Simulation summary

- ZnSe in F-43m, shear displacement of 1/2[1-10] across the (111) slip plane, cut through the narrowly spaced double layer, i.e. the glide set: r2SCAN (remark: not checked against measurements) unstable stacking fault energy (relaxed only along the normal) 2480 mJ/m², fraction of the slip at the energy's maximum (relaxed only along the normal) 0.5, greatest restoring stress (relaxed only along the normal) 22.26 GPa
- gaseous Rh(dmae)2, name: bis(2-dimethylaminoethoxo)rhodium: ωB97X-D3(BJ) zero-point energy 7.995 eV
- m-HfO2, O-site vacancy, on O bonded to 3 Hf at 2.08 Å on average, magnetization 1 μB per cell at charge +1 and 0 μB per cell at charge 0, not the lowest-energy form at charge 0: DD-r2SCAN (remark: such barriers missed their lab check, and real ones can be far lower) classical capture barrier from the configuration-coordinate curves (electron capture at charge +1) 0.26 eV, Marcus capture barrier (electron capture at charge +1) 0.19 eV
- bixbyite In2O3 in Ia-3, interstitial As, charge +3, no free-carrier scattering, 1e20 defects/cm³, 300 K, relaxation-time approximation: r2SCAN + T-matrix and Boltzmann transport (remark: this method missed its lab check on dopants that give free carriers; the defect's scattering is probably a little low; rough, as an atom is too loosely held to be harmonic) phonon frequency (below which 50% of the heat is carried) 2.0 THz, phonon mean free path (below which 50% of the heat is carried) 20 nm
- SiH3(ads) on clean Ru(0001), not dissociated, surface concentration 0.99E14 cm-2: r2SCAN+rVV10 (remark: at best metastable, as a reacted form is lower in r2SCAN+rVV10) net Bader charge on the adsorbate 0.14 e, work function change on adsorption -0.14 eV, magnitude of the adsorbate's Hirshfeld spin moment 0.00 μB
- amorphous InGaZnO4 of low density (4.75 g/cm³), O atom (bonded to 1 In and 2 Ga; 2.82 Å from the defect) at an O vacancy holding one H (charge -1; as H on metal; the missing O was bonded to 1 In, 2 Ga and 1 Zn; nearest metals Ga at 1.9 Å, Ga at 2.2 Å, In at 2.3 Å, Ga at 2.9 Å and Zn at 3.0 Å): HSE06 on r2SCAN geometries (remark: such values missed their lab check; a learned potential made the glass; metals trap two of the electrons, and in HSE06 such forms are almost never as stable as charge +1) quadrupole coupling C_Q of ¹⁷O 5.78 MHz
- one W atom on free-standing monolayer 1H-MoSe2 with O in place of one Se of the upper face: r2SCAN+rVV10 (remark: not checked against measurements; the top is a crossing of two electronic states; a trap on the path costs more to leave; from below, a trap on the path costs more to leave) barrier to pass through the sheet from where it lands (from above) 0.99 eV, barrier to pass through the sheet from where it lands (from below) 0.20 eV
- the reaction Co(acac)3(g) + 1/2 Si2H6(g) → CoSi(s) + 9/4 CH3CHCHC(CH3)O(g) + 15/4 CO(g) + 3 H2(g), acac: acetylacetonate: r2SCAN+rVV10//rev-vdW-DF2 (remark: this method missed its lab check, putting depositions too far uphill) electronic reaction energy 6.25 eV, reaction free energy with each gas at 1 bar (200 °C) -0.04 eV, reaction free energy with each gas at 1 bar (300 °C) -1.19 eV, reaction free energy with each gas at 1 bar (400 °C) -2.33 eV
- fragmentation of gaseous SnCl3(NC4H8) into SnCl3 and NC4H8⁻ upon electron capture, ligand: pyrrolidino: ωB97M-V//ωB97X-D3(BJ) (remark: not checked against measurements) thermochemical threshold energy at 0 K 1.97 eV
- a-Al2O3 (7.2 OH/nm²), reaction O-H* + MoO2Cl2 → O-MoO2Cl* + HCl at a full inhibitor layer of 2,2,6,6-tetramethyl-3,5-heptanedione (enol) (bound by Hthd + OH* → C11H19O2* + H2O; 1.8 per nm²), less one molecule per cell,, surface cell area 1.11 nm²: HSE06-D3(BJ)//r2SCAN+rVV10 (remark: not checked against measurements; one patch of a glass that a learned potential made; the slab has a lower form) transition-state energy (relative to the separated reactants) -1.06 eV, activation barrier (from the adsorbed state) 0.74 eV, reaction energy (from the separated reactants to the adsorbed products) -1.43 eV, reaction energy (from the separated reactants to the separated products) -1.01 eV
- B3-type GaN with Sb at 8.33% cation-site occupancy, fully relaxed, single Ga44Sb4N48 SQS: HSE06 on r2SCAN+rVV10 geometries (remark: not checked against measurements) highest filled level relative to the wurtzite phase's (aligned at the anions) 0.51 eV, lowest empty level relative to the wurtzite phase's (aligned at the anions) -0.10 eV
- gas-phase reaction InH2(NEtMe) → InH2(NHMe) + C2H4: PBE0-D3(BJ) magnitude of the transition state's imaginary frequency 913 cm-1, C-H distance in the transition state (breaking bond) 1.722 Å, N-C distance in the transition state (breaking bond) 1.535 Å, N-H distance in the transition state (forming bond) 1.141 Å
- NbSi2 in P6222, jump of one matrix silicon atom into an adjacent vacant silicon site, hop length 2.84 Å, hop vector (0.32, -0.37, 0) in units of the lattice vectors a, b, c: LAK + a wind-force scattering model (remark: the same calculation in r2SCAN missed its lab check; the calculated sign isn't robust; its sign is often wrong in transition metals) electron-wind coefficient K, the wind's effective charge times the resistivity (negative if pushed along the electron flow) (current along the jump) -27 μΩ cm
- Hf-substitutional Cr in freestanding ML 1T-HfS2: HSE06 (remark: such sites, shapes and spins missed their lab check) net spin moment (charge +2) 2 μB, distance from the Cr atom to its nearest neighbour, S (charge +2) 2.26 Å, Bader charge of the Cr atom (charge +2) 1.41 e, net spin moment (charge +1) 3 μB, distance from the Cr atom to its nearest neighbour, S (charge +1) 2.33 Å, Bader charge of the Cr atom (charge +1) 1.40 e
- bare Mo(110), one impact of a neutral 25 eV H atom, incident along the normal, aimed at a point 0.1 Å from the highest Mo atom, on a line that passes 0.10 Å from Mo at the top and 1.47 Å from Mo 2.1 Å below the top, slab at 0 K, depths below the host's highest atom, negative above it: r2SCAN molecular dynamics (remark: one trajectory, not a mean; leaves out the loss to the electrons, which may be larger) kinetic energy of the projectile (at 5.2 fs) 26.31 eV, kinetic energy of the projectile (at 6.1 fs) 25.30 eV
- isolated neutral Zr–La atom pair, state: lowest found, energy reference: free atoms: scalar-relativistic MP2 (remark: not checked against measurements) interaction energy (0.35 Å apart) 8571.1 eV, interaction energy (0.4 Å apart) 5888.3 eV, interaction energy (0.45 Å apart) 4231.0 eV, interaction energy (0.5 Å apart) 3137.4 eV, interaction energy (0.6 Å apart) 1794.0 eV, interaction energy (0.7 Å apart) 1039.9 eV